DFT results

We ran r2SCAN on K3NaO(NO2)2 (space group Immm) and found that its density-of-states mass of conduction electrons is 7.4 mₑ, its conduction-band effective DOS at 300 K is 5.1e+20 per cm³, its ΔE to next CB is 0.01 eV, its effective hole mass is 2.7 mₑ, its hole density-of-states effective mass is 10 mₑ and its Nv at 300 K is 8.1e+20 per cm³.